Computed values

NbPtS4, nanosheet, biaxially strained in plane by +1.2% by GFN1-xTB (tight binding) (remark: doubtful: the average over energy may be far from the value at the Fermi level itself, and can even change the other way) => density of states N(E) averaged over approximately EF ± 0.2 eV 0.753 states/eV per atom
AuSbAsBr (R3m), on the lattice of AuSbAsI by AM05 => density of states N(E) averaged over approximately EF ± 0.2 eV 0.700 states/eV per atom, avg. Fermi velocity vF 4.595 10⁵ m/s
Sr2TiMnO6 (P4/mmm), +0.8% biaxial strain in the (001) plane by GGA-PBEsol (remark: not the ground state; doubtful) => density of states N(E) averaged over approximately EF ± 0.2 eV 0.094 states/eV per atom, spin polarization near the Fermi level 96.93 %
LiAg2 (#227) by GGA-PBE => density of states N(E) averaged over approximately EF ± 0.2 eV 0.324 states/eV per atom, arithmetic mean of the Voigt and Reuss shear moduli 23.12 GPa, modulus of elasticity (Hill average) 60.67 GPa, elastic tensor component C11 71.78 GPa, elastic tensor component C12 44.71 GPa, elastic tensor component C44 33.10 GPa
InBNAs (R3m) by r²SCAN => density of states N(E) averaged over approximately EF ± 0.2 eV 0.028 states/eV per atom
NbN (#225) by optB88-vdW => density of states N(E) averaged over approximately EF ± 0.2 eV 0.510 states/eV per atom, avg. Fermi velocity vF 7.988 10⁵ m/s
PtSi (#198) by PW91 => density of states N(E) averaged over approximately EF ± 0.2 eV 0.229 states/eV per atom
Na3Ag2 (#123), at a pressure of 2 GPa by LDA => density of states N(E) averaged over approximately EF ± 0.2 eV 0.269 states/eV per atom
W3Ag2 (#69) by GGA-PBEsol => density of states N(E) averaged over approximately EF ± 0.2 eV 0.547 states/eV per atom
Ru2CoNi (#225), at a pressure of 6 GPa by GGA-PBEsol => density of states N(E) averaged over approximately EF ± 0.2 eV 1.408 states/eV per atom, avg. Fermi velocity vF 2.972 10⁵ m/s, spin polarization near the Fermi level -43.42 %, largest local spin magnetic moment μ_spin 1.414 μ_B
SnSi3C2Ge2 (#25), uniaxially strained by +1.5% along [010] by GGA-PBE => density of states N(E) averaged over approximately EF ± 0.2 eV 0.327 states/eV per atom
ZrTiN2 (#123) by GGA-PBE => density of states N(E) averaged over approximately EF ± 0.2 eV 0.429 states/eV per atom, avg. Fermi velocity vF 7.140 10⁵ m/s, ΔE relative to C2/m 14.09 meV atom⁻¹
Ti5C2N3 (R-3m) by GGA-PBEsol => density of states N(E) averaged over approximately EF ± 0.2 eV 0.315 states/eV per atom
Ge3SiC2 (P3m1), at 1 GPa by TPSS => density of states N(E) averaged over approximately EF ± 0.2 eV 0.281 states/eV per atom
Ge3C (#156) by GFN1-xTB (tight binding) => density of states N(E) averaged over approximately EF ± 0.2 eV 0.144 states/eV per atom, arithmetic mean of the Voigt and Reuss shear moduli 31.02 GPa, modulus of elasticity (Hill average) 83.90 GPa, elastic tensor component C11 128.5 GPa, elastic tensor component C12 83.03 GPa, elastic tensor component C13 57.18 GPa
LiOsCa2O6 (#225), at a pressure of 3 GPa by r2SCAN+SOC => density of states N(E) averaged over approximately EF ± 0.2 eV 0.425 states/eV per atom